DFT results

ZrO2(-111) (monoclinic, clean surface), Si atom (bonded to N and 3 C; one of 2 alike) of intact adsorbed SiMe3(NHSiMe3), adsorbate coverage of 0.75 per nm²; r²SCAN on r²SCAN+rVV10 geometries (remark: at best metastable, as a reacted form is lower); ground-state q_Bader(Si) 2.85 e; Bader atomic charge q(Si) in the core-hole final state, hole charge counted 2.08 e; gain in QTAIM electron population of the adsorbate due to the core hole (exaggerates the charge transfer) 0.12; CLS_max − CLS_min for Si 2p3/2 over like atoms (initial state) 0.20 eV
hydrogen-free a-SiOC containing 9 at.% carbon (Si42C10O64 cell), one CO2 molecule, energetically preferred site in one glass model, centered 2.9 Å from the nearest atom of the unperturbed network, closest approach C–O at 2.88 Å, guest at rest; r²SCAN+rVV10 (remark: the glass is a bond-switching model; for the intact gas, which may also react with the glass); highest harmonic vibrational wavenumber of the guest in the rigid glass 2410 cm^-1; harmonic wavenumber ν̃ of the 2nd highest guest mode in a rigid glass matrix 1350 cm^-1; harmonic vibrational frequency of the guest's 3rd highest mode with the glass atoms frozen 640 cm^-1; 4th highest guest harmonic frequency in the frozen-host approximation 640 cm^-1; 5th highest guest harmonic frequency in the frozen-host approximation 110 cm^-1; 6th highest guest harmonic frequency in the frozen-host approximation 100 cm^-1
a-Al2O3 (7.2 OH/nm²), reaction O-H* + MoO2Cl2 → O-MoO2Cl* + HCl at a full inhibitor layer of acetic acid (bound by AcOH + OH* → C2H3O2* + H2O; 5.4 per nm²), supercell area 1.11 nm², p_gas = 10 Pa; transition-state theory on r²SCAN+rVV10 (remark: not checked against measurements; one patch of a glass that a learned potential made; the reference layer relaxed to a lower form; the slab has a lower form; with estimated vibrations); log10 of the pre-exponential factor for the reaction from the adsorbed state in s⁻¹ at 400 °C 13.2
amorphous Ga-Zn oxide (Ga:Zn = 1:2), H atom (neighbours Ga at 1.64 Å (which has 3 O), Zn at 1.78 Å (3 O); nearest O at 2.77 and 2.78 Å) at an O vacancy holding two H (charge 0; as two H on metals; the missing O was bonded to 2 Ga and 1 Zn; nearest metals Ga at 1.8 Å, Zn at 2.0 Å, Zn at 2.5 Å, Zn at 2.6 Å and Zn at 3.5 Å); HSE06 on r²SCAN geometries (remark: such values missed their lab check, which had only other elements; a learned potential made the glass; includes a lasting rearrangement of the glass); nuclear quadrupole coupling constant C_Q of ²H 0.056 MHz; asymmetry parameter η of the electric field gradient tensor 0.65
Ti-for-Al substitution at the Σ3 (112)[1-10] STGB of L1_2 Al3Sc, on an Al site at a distance of 0.6 Å from the grain boundary plane, 1 solute atom per 1.64 nm² of boundary; r²SCAN (remark: not checked against measurements); segregation energy from substitutional solution in the Al3Sc bulk (negative when the solute is bound) -0.25 eV
reaction PhEt* + O* → cyclo[C(CHCH3)CHCHCHCHCH]* + OH* on Mo(321), PhEt: ethylbenzene; rev-vdW-DF2; TS C···H distance (bond cleavage) 1.44 Å; length of the forming H-O bond in the transition state 1.20 Å; rigid-slab imaginary frequency at the first-order saddle point, given as a positive number 1302 cm^-1; net charge on the adsorbate at the saddle point (Bader partitioning) -1.92 e; ZPVE correction to the forward barrier height -0.11 eV
amorphous phase of In-Ga-Zn-O with 1:2:1 cation stoichiometry, 12 non-hydroxyl O atoms (those within 4 Å of the defect) at interstitial H (charge +1; as a hydroxyl; nearest metals Ga at 2.4 Å, In at 2.6 Å, In at 2.7 Å, In at 2.9 Å and In at 3.0 Å); r²SCAN (remark: not checked against measurements; a learned potential made the glass; without the cell's charged background, about 0.2 eV higher per unit of positive charge); average initial-state O 1s core-level binding energy shift relative to the same atoms in the defect-free structure 0.05 eV
gas-phase reaction ZrH4 + H2O → ZrH3(OH) + H2; ωB97M-V//PBE0-D3(BJ) (remark: not checked against measurements); enthalpy of reaction at 298 K -202.0 kJ mol⁻¹; ΔrG (298 K, 1 bar) -199 kJ mol⁻¹; ΔrG (500 K, 1 bar) -198 kJ mol⁻¹; ΔrG (700 K, 1 bar) -199 kJ mol⁻¹
phosphosilicate glass (PSG) with P:Si = 1:8 (Si32P4O74 model), one N2 molecule, at the minimum-energy site of one simulation cell, centre 3.13 Å from the closest atom of the guest-free glass, closest contact N···O = 3.08 Å; rev-vdW-DF2 on r²SCAN+rVV10 geometries (remark: not checked against measurements; the glass is a bond-switching model); energy of solution from the gas phase (negative if energetically favourable) -0.24 eV
amorphous InGaZnO4 cooled from the melt at 3 K/ps, O atom (bonded to 2 Ga and 1 Zn at 1.81 to 1.92 Å), quenched structure 4, no defects; r²SCAN with semicore states (remark: such values missed their lab check; a learned potential made the glass); C_Q (e²qQ/h) of ¹⁷O 5.80 MHz
Pca2_1 Hf0.5Zr0.5O2 (100) slab in vacuum (6 cation layers), P ∥ c, alternating Hf/Zr planes, 4 H2O(ads)/26 Å² on each face; HSE06 on r²SCAN+rVV10 geometries (remark: not checked against measurements; some molecules are loosely bound and turn easily; sensitive to the arrangement of H); vacuum level of the positively polarized surface relative to the negatively polarized surface -0.29 eV; ionisation energy change ΔIE from the bare film (bulk band-edge reference, two-face average) -2.20 eV
bulk FeCl2 (space group C2/m), etch reaction FeCl2(s) + 2 Hacac(g) → Fe(acac)2(g) + 2 HCl(g); rev-vdW-DF2//r²SCAN+rVV10 (remark: only r2SCAN+rVV10 has a lab check's verdict); overall ΔE per removed atom 1.42 eV
gas-phase protolysis Ir(EtCp)(cod) + N2H4 → Ir(NH2NH)(cod) + EtCpH, EtCpH: 1-ethylcyclopentadiene, cod: 1,5-cyclooctadiene; ωB97X-D3(BJ); distance between the Ir and C atoms of the reacting bond in the first reactant 2.21 Å; MBO(Ir–C) for the reacting bond in the first reactant 1.95; Hirshfeld stockholder charge of the first reactant's iridium atom 0.19 e; internuclear distance of the reacting H–N bond in the second reactant 1.02 Å; H-N Mayer BO (reacting bond, reactant 2) 0.99
Hf(NMe2)4 adsorbed on hydroxylated anatase TiO2(001), with 4.7 terminal OH per nm², coverage 0.78 × 10¹⁴ cm⁻², molecular state; r²SCAN+rVV10 (remark: the real surface's reconstruction is left out; at best metastable, as a reacted form is lower in r2SCAN+rVV10); substrate deformation energy E_def,sub 3.04 eV; adsorbate deformation energy 3.17 eV; interaction energy of the strained adsorbate and surface in the distortion/interaction analysis -8.31 eV; ΔEc,nl on adsorption (nonlocal dispersion term) -1.26 eV
isolated slab with 5 metal-atom layers built from bulk Fm-3m HfO2 in the (100) orientation, unpassivated, symmetry enforced; r²SCAN+rVV10 (remark: not checked against measurements; keeps its phase only while its symmetry is held; the k-mesh can miss a band edge); mean electron affinity χ of the two faces, referenced to the bulk conduction band minimum 3.79 eV
Ir (space group Fm-3m, cubic), self-supporting film (orientation (111), thickness 0.67 nm), slab of 3 atomic layers, ordered N adlayer (7.8 atoms/nm²) on the top surface, 300 K, transport along [10-1]; r²SCAN (remark: not checked against measurements; the adsorbed layer is unstable against desorbing as molecules); width-normalised Sharvin conductance GSh/W 11.3 G₀/nm; ballistic conductance per unit cross-sectional area 1.32 ×10¹⁵ S/m²; conductance per unit cross section relative to bulk in the ballistic limit 0.656; conductivity ratio σ/σ_bulk assuming equal, constant relaxation times 0.414; ballistic conductance normalized to the clean-film value in the same crystallographic direction 0.626
amorphous SiC:H dielectric whose H atomic fraction is 42% (represented by Si40C44H60), reaction Si-C + HF → Si-F + H-C of one molecule with one Si-C bond, lowest of all such bonds tested; r²SCAN+rVV10 (remark: this method missed its lab check on reaction energies; the glass is a bond-switching model); energy of the product minus that of the free molecule plus the empty glass -2.15 eV
O-vacancy defect in a-In-Ga-Zn-O of metal composition In:Ga:Zn = 2:1:1 (atomic); DD-PBE0 (remark: a learned potential made the glass; not checked against measurements; in r2SCAN it would probably ionise first at most sites; a larger cell would probably lower r2SCAN's barrier at most sites); σ over sites of the lowest single-hop barrier for vacancy migration, charge 0 0.71 eV
Ru replacing Al at the (112)[1-10] STGB in θ-CuAl2, Γ = 1/0.83 atoms/nm²; RPBE (remark: not checked against measurements; a lower, rearranged form isn't counted; the fracture surfaces are metastable); ΔW_sep per solute atom (Rice-Wang), solute at the most stable site of either fracture surface, negative for embrittlement 0.08 eV
β-Si3N4, iridium incorporated on the silicon sublattice, N↑ − N↓ equivalent to 1 μB at q = 0 and 2 μB at q = -1; HISS (remark: the spin is unsure; from an extrapolated curve; such barriers missed their lab check, and real ones can be far lower); classical hole trapping barrier from configuration-coordinate potential energy curves, defect charge -1 before capture 1.60 eV
gaseous GeF3(SMe2), name: (dimethyl sulfide)trifluorogermanium; ωB97M-V//ωB97X-D3(BJ) (remark: not checked against measurements); adiabatic ionisation energy 6.81 eV
SiHF2 on Si-terminated RhSi(011) in the MnP structure, indexed with b < a < c; optB88-vdW//rev-vdW-DF2 (remark: the same calculation in rev-vdW-DF2 missed its lab check); formation energy E_f with respect to gaseous HF, SiH4 and H2 -3.69 eV
clean W(110) surface versus an a-SiO2 surface with 4.1 OH groups per nm², initial uptake of tetrakis(ethylmethylamido)hafnium after the inhibitor butanal (100 Pa; a layer with a one-molecule gap in each cell wherever it stays), gas-phase precursor at a pressure of 10 Pa; transition-state theory on optB88-vdW//r²SCAN+rVV10 (no better than guessing on published processes) (remark: r2SCAN+rVV10 missed its lab check on sticking probabilities; first steps on ideal surfaces, not a film's selectivity; one patch of a glass that a learned potential made; the slab has a lower form; this approach missed its lab check on selectivity; uptake on SiO2 may be too high; uptake on W(110) may be too high); log10(R_W(110)/R_SiO2) for uptake at 150 °C -4.4; log10(R_W(110)/R_SiO2) for uptake at 250 °C -5.7; log10(R_W(110)/R_SiO2) for uptake at 350 °C -6.5
gaseous AlH(OMe)2⁺, doublet, cation of: hydridodimethoxoaluminium; ωB97X-D3(BJ); stockholder (Hirshfeld) charge on Al 0.81 e; Hirshfeld net atomic charge of the lone H substituent at the central Al -0.08 e; lowest Hirshfeld charge on a single methoxo ligand -0.13 e; maximum methoxo ligand charge (Hirshfeld) 0.41 e; Hirshfeld atomic spin population of aluminum 0.02; Hirshfeld spin density on the terminal H of the central Al atom 0.00